r2SCAN ΔSCF on HSE06+D3(BJ) geometries run on amorphous HfO2 on single-layer MoS2, Mo atom (bonded to 5 S at 2.37 to 2.40 Å; 2.3 Å from the defect's centre; 3.0 Å into the monolayer MoS2 from the other interface) at an S vacancy (charge -2; spin moment 2 μB; 1.5 Å into the monolayer MoS2 from the interface) in a stack (remark: atoms' shifts narrowly missed their lab check; one small model of the interface; the mean of any spin-split line) finished: ΔEB(Mo 3d) relative to the mean defect-free monolayer MoS2 line = -1.39 eV
r2SCAN ΔSCF run on 2H-moly disulfide (P63/mmc, #194), Ta–N complex (Ta_Mo–N_S), 2H polytype, at the measured lattice, charge 0, atom: Mo with 1 N at 2.00 Å and 5 S at 2.40 to 2.43 Å, 2.0 Å from the defect (remark: such values missed their lab check, which had only other elements) finished: change in molybdenum 3d binding energy from its perfect-crystal value = -0.12 eV, initial-state term of ΔEB(Mo 3d) (defective minus perfect crystal) = -0.08 eV, final-state relaxation contribution to the Mo 3d BE shift from the perfect-lattice value = -0.04 eV